First-principles data

Task: estimate the r2SCAN+D3(BJ) result for the MgCd₄Se₅ (100) surface [I4̄, tetragonal] (film 4.8 angstroms in thickness) (remark: doubtful: it includes the strain energy of another functional's geometry).
Answer: surface energy per unit area 0.65 J/m2

Task: estimate the HSEsol result for the PdPt₂Sb₂ (101̄1) surface [R3̄m, rhombohedral] (film 10.3 angstroms in thickness) (remark: doubtful: it includes the strain energy of another functional's geometry).
Answer: surface energy per unit area 1.15 J/m2

Q: What does DFT (PBEsol) give for the MoRu₄Al₃ (100) surface [I4/mmm, tetragonal] (film 6.4 angstroms in thickness)?
A: The surface energy per unit area is 2.72 J/m2.

Q: What does DFT (PBEsol) give for the potassium dititanate (010) surface [C2/m, monoclinic] (film 7.5 angstroms in thickness)?
A: The surface energy per unit area is 0.57 J/m2.

Q: What does PET-OMat-S (machine-learned potential) give for the InAlPAs (100) surface [Pmn2₁, orthorhombic] (film 4.1 angstroms in thickness)?
A: The surface energy per unit area is 0.52 J/m2.

Q: What does HSE06 hybrid DFT give for the BaZn₂Al₅ (100) surface [Immm, orthorhombic] (film 10.6 angstroms in thickness) (remark: doubtful: it includes the strain energy of another functional's geometry)?
A: The surface energy per unit area is 0.67 J/m2.

Task: estimate the r2SCAN meta-GGA result for the (11-20) surface of Nb2WTiC4 [R3m] (7.7 Å film).
Answer: surface energy per unit area 3.18 J/m2

Q: What does SOGGA give for the (010) surface of YScIn2N4 [P21/m] (8.3 Å film) (remark: doubtful: it includes the strain energy of another functional's geometry)?
A: The surface energy per unit area is 2.17 J/m2.

Task: estimate the HSE06 hybrid DFT result for the Cu₂ZnSiO₄ (010) surface [C2/m, monoclinic] (film 7.0 angstroms in thickness).
Answer: surface energy per unit area 0.67 J/m2

Q: What does MS-PBEl give for the TiPdZnAl (110) surface [F4̄3m, cubic] (film 6.5 angstroms in thickness) (remark: doubtful: it includes the strain energy of another functional's geometry)?
A: The surface energy per unit area is 1.50 J/m2.

Q: What does r2SCAN meta-GGA give for the K₃WS₄ (001) surface [I4̄3m, cubic] (film 7.6 angstroms in thickness)?
A: The surface energy per unit area is 0.26 J/m2.

Q: What does r2SCAN meta-GGA give for the (10-10) surface of Sc2Rh3Ga [P-3m1] (3.8 Å film)?
A: The surface energy per unit area is 1.97 J/m2.

Q: What does DFT (PBEsol) give for the Ag₄Cu₃ (001) surface [C2/m, monoclinic] (film 15.1 angstroms in thickness)?
A: The surface energy per unit area is 1.17 J/m2.

Task: estimate the r2SCAN meta-GGA result for the CaIrPtSi₂ (100) surface [P4/nmm, tetragonal] (film 4.1 angstroms in thickness).
Answer: surface energy per unit area 1.53 J/m2

Task: estimate the HSE06 hybrid DFT result for the PbSnSTe (010) surface [P2₁/m, monoclinic] (film 6.5 angstroms in thickness).
Answer: surface energy per unit area 0.31 J/m2

Task: estimate the r2SCAN+SOC result for the NbV₄W₅ (110) surface [P4/mmm, tetragonal] (film 8.7 angstroms in thickness) (remark: doubtful: it includes the strain energy of another functional's geometry).
Answer: surface energy per unit area 3.02 J/m2

Q: What does r2SCAN meta-GGA give for the copper aluminium diselenide (112̄0) surface [R3m, rhombohedral] (film 7.9 angstroms in thickness)?
A: The surface energy per unit area is 0.28 J/m2.

Q: What does r2SCAN meta-GGA give for the PtCu₂Al₂ (112̄0) surface [P3m1, trigonal] (film 6.1 angstroms in thickness)?
A: The surface energy per unit area is 1.44 J/m2.

Task: estimate the DFT (PBEsol) result for the (100) surface of AgIn2SbTe2 [Cmc21] (13.7 Å film).
Answer: surface energy per unit area 0.22 J/m2

Q: What does r2SCAN meta-GGA give for the MnFe₂Ni₃ (100) surface [C2/m, monoclinic] (film 11.1 angstroms in thickness)?
A: The surface energy per unit area is 2.27 J/m2.

Task: estimate the DFT (PBEsol) result for the Sr₄SbBr₅ (100) surface [C2/m, monoclinic] (film 9.2 angstroms in thickness).
Answer: surface energy per unit area 0.15 J/m2

Task: estimate the r2SCAN meta-GGA result for the CaPd₄Ge₂ (001) surface [P4₂/mnm, tetragonal] (film 5.8 angstroms in thickness).
Answer: surface energy per unit area 1.32 J/m2

Task: estimate the DFT-LDA result for the Ca₂SnTe₃ (010) surface [Immm, orthorhombic] (film 9.5 angstroms in thickness) (remark: doubtful: it includes the strain energy of another functional's geometry).
Answer: surface energy per unit area 0.43 J/m2

Task: estimate the r2SCAN meta-GGA result for the BaPtZnIn (112̄0) surface [R3m, rhombohedral] (film 6.7 angstroms in thickness).
Answer: surface energy per unit area 0.72 J/m2

Q: What does vdW-DF-C09 give for the (110) surface of LiCaCoH6 [F-43m] (4.7 Å film)?
A: The surface energy per unit area is 0.80 J/m2.

Task: estimate the r2SCAN meta-GGA result for the (110) surface of TiMnRuSn [F-43m] (4.3 Å film) (remark: doubtful: it includes the strain energy of another functional's geometry).
Answer: surface energy per unit area 1.23 J/m2

Q: What does DFT (PBEsol) give for the BaAu₂GaSi (100) surface [P4/nmm, tetragonal] (film 9.1 angstroms in thickness)?
A: The surface energy per unit area is 0.85 J/m2.

Q: What does r2SCAN+SOC give for the AuInSn (110) surface [F4̄3m, cubic] (film 11.7 angstroms in thickness) (remark: doubtful: it includes the strain energy of another functional's geometry)?
A: The surface energy per unit area is 0.58 J/m2.

Task: estimate the r2SCAN+D3(BJ)-ATM result for the Y₃ScC₂Se₂ (112̄0) surface [P3m1, trigonal] (film 7.3 angstroms in thickness) (remark: doubtful: it includes the strain energy of another functional's geometry).
Answer: surface energy per unit area 1.46 J/m2

Task: estimate the r2SCAN meta-GGA result for the AuAg₃In (112̄0) surface [R3m, rhombohedral] (film 10.4 angstroms in thickness).
Answer: surface energy per unit area 0.75 J/m2

Task: estimate the r2SCAN meta-GGA result for the (10-10) surface of Ca2Mg3Ir [P63/mmc] (15.3 Å film).
Answer: surface energy per unit area 0.72 J/m2

Q: What does DFT (PBEsol) give for the BaSrBiF₂ (100) surface [I4mm, tetragonal] (film 4.1 angstroms in thickness)?
A: The surface energy per unit area is 0.53 J/m2.